With r²SCAN, we obtain for orthorhombic Mg<sub>6</sub>RhPd<sub>5</sub> (Cmmm) a ⟨V<sub>Bader</sub>⟩(Mg) of 5.4 Å³, a ⟨V<sub>Bader</sub>⟩(Rh) of 26.3 Å³ and a ⟨V<sub>Bader</sub>⟩(Pd) of 25.3 Å³.
Calculations on tetragonal HfPd<sub>7</sub>Ga<sub>2</sub> (I4/mmm) with r²SCAN yield a ⟨V<sub>Bader</sub>⟩(Hf) of 12.5 Å³, a ⟨V<sub>Bader</sub>⟩(Pd) of 17.9 Å³ and a ⟨V<sub>Bader</sub>⟩(Ga) of 11.7 Å³.
Calculations on orthorhombic SrY<sub>5</sub>Ag<sub>6</sub> (Cmmm) with r²SCAN yield a ⟨V<sub>Bader</sub>⟩(Sr) of 19.3 Å³, a ⟨V<sub>Bader</sub>⟩(Y) of 17.6 Å³ and a ⟨V<sub>Bader</sub>⟩(Ag) of 31.3 Å³.
With r²SCAN, we obtain for tetragonal BaCaZn<sub>2</sub> (P4/mmm) a ⟨V<sub>Bader</sub>⟩(Ba) of 31.1 Å³, a ⟨V<sub>Bader</sub>⟩(Ca) of 15.7 Å³ and a ⟨V<sub>Bader</sub>⟩(Zn) of 34.3 Å³.
With r²SCAN, we obtain for orthorhombic Y<sub>4</sub>GeSe<sub>3</sub> (Cmmm) a ⟨V<sub>Bader</sub>⟩(Y) of 16.1 Å³, a ⟨V<sub>Bader</sub>⟩(Ge) of 34.0 Å³ and a ⟨V<sub>Bader</sub>⟩(Se) of 32.4 Å³.
Calculations on tetragonal CdPaPuO<sub>6</sub> (P4<sub>2</sub>nm) with r2SCAN+U yield a ⟨V<sub>Bader</sub>⟩(Cd) of 14.7 Å³, a ⟨V<sub>Bader</sub>⟩(Pa) of 16.0 Å³, a ⟨V<sub>Bader</sub>⟩(Pu) of 15.0 Å³ and a ⟨V<sub>Bader</sub>⟩(O) of 14.7 Å³.
Calculations on orthorhombic Y<sub>6</sub>Ag<sub>5</sub> (Immm) with r²SCAN yield a ⟨V<sub>Bader</sub>⟩(Y) of 19.0 Å³ and a ⟨V<sub>Bader</sub>⟩(Ag) of 33.1 Å³.
With r2SCAN+rVV10, we obtain for triclinic C<sub>10</sub>H<sub>22</sub>O<sub>4</sub>SeSn<sub>2</sub> (P-1) a ⟨V<sub>Bader</sub>⟩(Sn) of 15.9 Å³, a ⟨V<sub>Bader</sub>⟩(H) of 6.8 Å³, a ⟨V<sub>Bader</sub>⟩(C) of 10.8 Å³, a ⟨V<sub>Bader</sub>⟩(O) of 16.0 Å³ and a ⟨V<sub>Bader</sub>⟩(Se) of 28.6 Å³.
With r2SCAN+rVV10, we obtain for PaOBr (C2/m) a ⟨V<sub>Bader</sub>⟩(Pa) of 20.7 Å³, a ⟨V<sub>Bader</sub>⟩(O) of 11.5 Å³ and a ⟨V<sub>Bader</sub>⟩(Br) of 34.3 Å³.
With r2SCAN+rVV10, we obtain for orthorhombic Rb<sub>2</sub>FeCrSe<sub>4</sub> (Fddd) a ⟨V<sub>Bader</sub>⟩(Rb) of 28.7 Å³, a ⟨V<sub>Bader</sub>⟩(Fe) of 13.3 Å³, a ⟨V<sub>Bader</sub>⟩(Cr) of 11.9 Å³ and a ⟨V<sub>Bader</sub>⟩(Se) of 37.9 Å³.
Calculations on Rb3NaCe2Se6 (C2/m) with r2SCAN+rVV10 yield a ⟨V<sub>Bader</sub>⟩(Rb) of 28.7 Å³, a ⟨V<sub>Bader</sub>⟩(Na) of 10.0 Å³, a ⟨V<sub>Bader</sub>⟩(Ce) of 19.8 Å³ and a ⟨V<sub>Bader</sub>⟩(Se) of 40.2 Å³.
Calculations on orthorhombic Pd<sub>3</sub>S (Cmcm) with r²SCAN yield a ⟨V<sub>Bader</sub>⟩(Pd) of 16.1 Å³ and a ⟨V<sub>Bader</sub>⟩(S) of 14.7 Å³.
Calculations on monoclinic Ba<sub>2</sub>ZnO<sub>3</sub> (C2/c) with r²SCAN yield a ⟨V<sub>Bader</sub>⟩(Ba) of 24.4 Å³, a ⟨V<sub>Bader</sub>⟩(Zn) of 12.3 Å³ and a ⟨V<sub>Bader</sub>⟩(O) of 16.4 Å³.
With r²SCAN, we obtain for tetragonal SrNbO<sub>3</sub> (P4/mbm) a ⟨V<sub>Bader</sub>⟩(Sr) of 16.3 Å³, a ⟨V<sub>Bader</sub>⟩(Nb) of 9.8 Å³ and a ⟨V<sub>Bader</sub>⟩(O) of 13.1 Å³.
Calculations on tetragonal Y<sub>4</sub>ZrP<sub>5</sub> (I4/mmm) with r²SCAN yield a ⟨V<sub>Bader</sub>⟩(Y) of 14.7 Å³, a ⟨V<sub>Bader</sub>⟩(Zr) of 14.8 Å³ and a ⟨V<sub>Bader</sub>⟩(P) of 29.1 Å³.
Calculations on YTi3 (P63/mmc) with r²SCAN yield a ⟨V<sub>Bader</sub>⟩(Y) of 18.1 Å³ and a ⟨V<sub>Bader</sub>⟩(Ti) of 21.9 Å³.
With r²SCAN, we obtain for orthorhombic CoIrGe (Pnma) a ⟨V<sub>Bader</sub>⟩(Co) of 10.4 Å³, a ⟨V<sub>Bader</sub>⟩(Ir) of 17.5 Å³ and a ⟨V<sub>Bader</sub>⟩(Ge) of 11.5 Å³.
With r²SCAN, we obtain for langbeinite-type K<sub>2</sub>Mg<sub>2</sub>Be<sub>3</sub>F<sub>12</sub> a ⟨V<sub>Bader</sub>⟩(K) of 20.9 Å³, a ⟨V<sub>Bader</sub>⟩(Mg) of 4.4 Å³, a ⟨V<sub>Bader</sub>⟩(Be) of 1.3 Å³ and a ⟨V<sub>Bader</sub>⟩(F) of 15.4 Å³.
Calculations on orthorhombic Sb (Pmma) with r2SCAN+rVV10 yield a ⟨V<sub>Bader</sub>⟩(Sb) of 29.8 Å³.
Calculations on K2TcOCl5 (Pnma) with r2SCAN+rVV10 yield a ⟨V<sub>Bader</sub>⟩(K) of 20.4 Å³, a ⟨V<sub>Bader</sub>⟩(Tc) of 11.7 Å³, a ⟨V<sub>Bader</sub>⟩(O) of 16.1 Å³ and a ⟨V<sub>Bader</sub>⟩(Cl) of 28.8 Å³.
With r2SCAN+rVV10, we obtain for triclinic NiC<sub>8</sub>H<sub>12</sub>S<sub>4</sub> (P-1) a ⟨V<sub>Bader</sub>⟩(Ni) of 13.5 Å³, a ⟨V<sub>Bader</sub>⟩(C) of 10.0 Å³, a ⟨V<sub>Bader</sub>⟩(H) of 6.3 Å³ and a ⟨V<sub>Bader</sub>⟩(S) of 25.5 Å³.
With r²SCAN, we obtain for monoclinic La<sub>8</sub>IrZn<sub>2</sub> (C2/m) a ⟨V<sub>Bader</sub>⟩(La) of 29.7 Å³, a ⟨V<sub>Bader</sub>⟩(Ir) of 35.7 Å³ and a ⟨V<sub>Bader</sub>⟩(Zn) of 31.4 Å³.
Calculations on thiospinel CuTi<sub>2</sub>S<sub>4</sub> (Fd-3m) with r²SCAN yield a ⟨V<sub>Bader</sub>⟩(Cu) of 13.2 Å³, a ⟨V<sub>Bader</sub>⟩(Ti) of 9.2 Å³ and a ⟨V<sub>Bader</sub>⟩(S) of 23.2 Å³.
With r²SCAN, we obtain for cubic Mn<sub>2</sub>RuGe (F-43m) a ⟨V<sub>Bader</sub>⟩(Mn) of 11.0 Å³, a ⟨V<sub>Bader</sub>⟩(Ru) of 17.2 Å³ and a ⟨V<sub>Bader</sub>⟩(Ge) of 14.7 Å³.